Calculated properties

* Cs₂AlH₅ [P4/mmm]: SCAN volume 20 Å³ per atom
* InAl4As2Sb3 [Cm]: GGA-PBEsol volume 27 Å³ per atom
* Rb₃NbSeTe₃ [R3m], +1.2% biaxial strain in the (0001) plane: r²SCAN volume 43 Å³ per atom
* ordered Mg₀.₅Cd₀.₅Se [P4/mmm]: HSE volume 22 Å³ per atom
* BaMg₂Cu₂ [I4/mmm], +1.5% uniaxial strain along [001]: GGA-PBEsol volume 23 Å³ per atom
* PdNiGe [P4/nmm], +0.5% uniaxial strain along [110]: r²SCAN+rVV10 volume 13 Å³ per atom
* ordered Sn₀.₂₅Si₀.₂₅Ge₀.₅ [Pmm2], at 1.5 GPa: PET-OMat-S (machine-learned potential) volume 25 Å³ per atom
* CsRbCaCl₄ [I4mm], -2.4% biaxial strain in the (001) plane: AM05 volume 34 Å³ per atom
* Zn2SnPbSb4 [I-4], at 1.5 GPa: optPBE-vdW volume 33 Å³ per atom
* AgZn₂InO₄ [I4̄2m], -1% uniaxial strain along [110]: r²SCANh volume 14 Å³ per atom
* NbAu [P4/nmm]: rev-vdW-DF2 volume 18 Å³ per atom
* In2Al3P5 [I-4m2], at 3 GPa: r²SCAN volume 22 Å³ per atom
* BaSrScSbO₆ [F4̄3m]: DFT-LDA volume 13 Å³ per atom
* CsKPdI₃Cl [Pm]: SevenNet-l3i5 (machine-learned potential) volume 45 Å³ per atom
* In₂PbI₆ [R3]: PET-MAD-S 1.6 (machine-learned potential) volume 43 Å³ per atom
* BaNi₂Si [Pmmn]: mBEEF volume 20 Å³ per atom
* Pt₂Cu₃Ag₃ [Fmmm]: PET-OMAD-S (machine-learned potential) volume 14 Å³ per atom
* ZrBiSe [Immm]: MS-PBEl volume 25 Å³ per atom
* Ti4Zn [I4/mmm], +2.4% biaxial strain in the (100) plane: r²SCAN+D3(BJ)-ATM volume 17 Å³ per atom
* NaHS [I4/m], -1.2% biaxial strain in the (001) plane: DFT-LDA volume 15 Å³ per atom
* CaMnTe₂O₈ [C2/m]: optB88-vdW volume 14 Å³ per atom
* KY₂NbO₆ [R3]: MACE-MPA-0 (machine-learned potential) volume 15 Å³ per atom
* cubic Ca₂Sn [Fm3̄m], -2% uniaxial strain along [001]: TM volume 35 Å³ per atom
* Ga2AsSb [Cm], +1.5% uniaxial strain along [100]: DFT-LDA volume 25 Å³ per atom